DFT results

* BeCd4Se3Te2 (Imm2, #44), P = 3 GPa: PBEsol lowest Γ-point phonon frequency excluding acoustic modes (imaginary reported as negative) 19.25 1/cm
* W2MoSi (P4_2/mmc, #131), constrained to the V2MoSi lattice: r2SCAN ρab (phonon-limited, 300 K) 9.155 uOhm cm, phonon contribution to the c-axis resistivity at 300 K 10.19 uOhm cm, electron-phonon coupling parameter 0.378, electron mean free path (EMFP) at 300 K 10.09 nm
* Ti3Sn2S5Se5 (P3m1): rVV10 lowest Γ-point phonon frequency excluding acoustic modes (imaginary reported as negative) -60.53 1/cm
* ScCd2BiO6 (R3, #146): SevenNet-0 (machine-learned potential) (remark: without LO-TO splitting) top zone-centre optical mode 626 1/cm
* MgCd5S2Te4 (P3m1, #156), P = 1.5 GPa: LDA (remark: doubtful: the gap is so narrow that the bands may be crossed or inverted) calculated smallest direct gap 0.120 eV
* B4N3P (Cm, #8), -1.5% (001) biaxial strain, out-of-plane dimension fixed: r2SCAN strain energy per atom 8.533 meV/atom, mean biaxial stress (tension positive) -12.29 GPa
* Ba3Sr3SSe3Te2 (Cm, #8): r2SCAN mean atomic volume 35.4 Å³/atom
* Hf2ZrVN4 (P4mm, #99), constrained to the Hf2ZrTiN4 lattice: HSE06 density of states within about 0.2 eV of the Fermi energy 0.186 states/eV per atom, spin polarization near EF -0.09 %, highest spin moment of any atom 2.085 Bohr magnetons
* tetragonal silicon disulfide, (100) plane strained biaxially by -0.8%: HSE06+BSE refractive index at 589 nm including excitonic effects 2.522
* Rb2NaCaF6 (Fm-3m, #225): PBEsol B0 34 GPa
* Pt2B (P63/mmc): PET-OMat-S (machine-learned potential) mean atomic volume 13.0 Å³/atom
* ScGaAl2N4 (P4mm, #99): r2SCAN reciprocal of the direction-averaged inverse hole effective mass 0.352 m_0
* LiZn2ScSe4 (I-42m), at 1 GPa: PET-OMat-S (machine-learned potential) mean atomic volume 24.5 Å³/atom
* MnReIr10 (C2/m, #12): PBEsol (remark: doubtful: it relaxed to a cell whose proportions differ from the given one's by over 8%) net magnetic moment μ 0.16 μB per atom
* Pb3SnS4 (R-3m, #166), P = 2 GPa: SCAN calculated smallest direct gap 0.180 eV
* SrAgSi3 (I4mm, #107), (110) plane strained biaxially by -1.2%: r2SCAN-L density of states within about 0.2 eV of the Fermi energy 0.249 states/eV per atom, strain energy per atom 1.967 meV/atom, mean biaxial stress (tension positive) -1.282 GPa